Simulation summary

Compound	Symmetry	System	Functional	Remark	Result
WMoRu5Ag	Amm2	-	SevenNet-0 (machine-learned potential)	-	bulk modulus 263 GPa
ordered W0.5Mo0.5O3	R3m	-	DFT-PBEsol	-	computed band gap 1.8 eV
BaSrLaNbO6	Cm	-	GAM	doubtful	electron effective mass 1.42 m_e
Sr2BaIn	P4mm	using the Sr2BaAl cell parameters	DFT-PBEsol	-	density of states within about 0.2 eV of the Fermi level 0.930 states/eV per atom; mean Fermi velocity 2.651 10⁵ m/s
CuSnPTe	R3m	using the CuSnAsTe cell parameters	HSE12s	-	density of states within about 0.2 eV of the Fermi level 0.134 states/eV per atom
MgZr3N	Pmmm	uniaxially strained by -3.6% along [100], zero transverse strain	DFT-r2SCAN	without LO-TO splitting	highest zone-center phonon 600 cm-1
Na2ZnO2	Ibam	-	evGW0@r2SCAN	-	computed band gap 3.8 eV
AgCOBr	Pmn21	-	HSE06+D3	-	density 3.805 g/cm³; mean distance to the nearest neighbour 1.766 Å; lattice constant a 4.247 Å; lattice constant b 8.720 Å; lattice constant c 5.086 Å; mean distance from the Ag site to its first shell of neighbours 2.106 Å
Y2CoPtB	P4/mmm	+1.5% (110) biaxial strain	DFT-HSE06	-	computed band gap 0.0 eV
In5PAs2Sb2	Imm2	+2.4% shear strain between [100] and [001]	DFT-PBEsol	-	energy relative to the unstrained cell 1.726 meV/atom; shear stress 0.771 GPa
Y6Si3TeS2	C2/m	-	DFT-PBEsol	-	computed band gap 0.0 eV
YCoAl2	Cmcm	using the YCoIn2 cell parameters	DFT-HSE06	-	computed band gap 0.0 eV
Na3SbS2Se2	Fmm2	-	r2SCAN+rVV10	-	computed smallest direct gap 1.798 eV
Fe3Ni2	C2/m	-	optB86b-vdW	doubtful: it includes the strain energy of another functional's geometry	formation energy 0.0 eV/atom
Fr2NbSeCl5	I4mm	-1.5% strain applied along the [001] axis	DFT-r2SCAN	-	computed band gap 1.9 eV
3R-MoS2	-	+1.5% strain applied along the [11-20] axis	BEEF-vdW	-	lowest optical phonon at the zone centre (negative if imaginary) 270.9 cm⁻¹